DFT results

[HISS] Ge4HfTa6Zr (Amm2): density of states within about 0.4 eV of the Fermi level = 0.263 states/eV per atom
[DFT (PBEsol)] Au5Mo3 (Cmmm): density of states within about 0.2 eV of the Fermi level = 1.178 states/eV per atom
[r2SCAN meta-GGA] AuPRu (F-43m): density of states within about 0.2 eV of the Fermi level = 0.537 states/eV per atom, mean Fermi velocity = 4.779 10⁵ m/s, shear modulus (Hill average) = 35.84 GPa, Young's modulus (Hill average) = 101.3 GPa, elastic constant C11 = 262.0 GPa, elastic constant C12 = 163.0 GPa
[BLYP] Ge2Y (I41/amd), (001)-plane biaxial strain: -1%: density of states within about 0.2 eV of the Fermi level = 0.354 states/eV per atom
[DFT (PBEsol)] NaPbSeF (P4/nmm): formation energy = -1.29 eV per atom
[r2SCAN meta-GGA] Pd3InSn2 (P63/mmc): volume = 20.5 Å³ per atom
[HSE06 hybrid DFT] Mn2Te6Ti (C2/m): theoretical band gap = 0.00 eV
[SevenNet-0 (machine-learned potential)] IrMg2O4 (P2/m): bulk modulus = 122 GPa
[MACE-MPA-0 (machine-learned potential)] CeLi2Zn3 (P6/mmm) (remark: without LO-TO splitting): highest zone-center phonon frequency = 408 cm⁻¹
[DFT (PBEsol)] GaHfNiPd (F-43m): formation energy = -0.63 eV per atom
[DFT (PBEsol)] AgCdCr4Se8 (F-43m): density of states within about 0.4 eV of the Fermi level = 0.325 states/eV per atom, spin polarisation near the Fermi level = 73.96 %, shear modulus (Hill average) = 17.27 GPa, Young's modulus (Hill average) = 48.21 GPa, elastic constant C11 = 96.74 GPa, elastic constant C12 = 67.19 GPa
[r2SCAN meta-GGA] CaCl3Rb (P4/mbm): volume = 30.2 Å³ per atom
[PET-MAD-S 1.6 (machine-learned potential)] SSc6SnTe4 (C2/m) (remark: without LO-TO splitting): highest zone-center phonon frequency = 292 cm⁻¹
[DFT (PBEsol)] Cu2HgSnTe4 (Aem2): formation energy = -0.11 eV per atom
[LDA+U] HfMn2O9Sr3 (P-3m1): net magnetic moment = 0.00 μB per atom
[PBEsol+DMFT] FeIr4La2Sn3 (P-4m2), fixed La2FeIr4Ge3 cell: largest lasting moment of a d shell in the paramagnet = 2.057 μB, largest instantaneous moment of a d shell = 2.481 μB